Calculated properties

Task: estimate the PBEsol on HSE06 geometries result for a S–vacancy defect pair (SO–VO) in monoclinic HfO₂ [P2₁/c, monoclinic] (charge +1, spin 1/2, on the O site with 3 Hf at a mean 2.08 Å and the O site with 3 Hf at a mean 2.08 Å, about C1 symmetry, nucleus: Hf with 6 O at 2.04 to 2.22 Å, with the most spin) (remark: hardly checked against measurements for such a metal; the orbital term is left out, and may be large; the isotropic part lacks core polarization).
Answer: ¹⁷⁷Hf Fermi contact hyperfine interaction 87.4 MHz and dipolar ¹⁷⁷Hf hyperfine coupling constant T (A∥ = a_iso + 2T) 10.8 MHz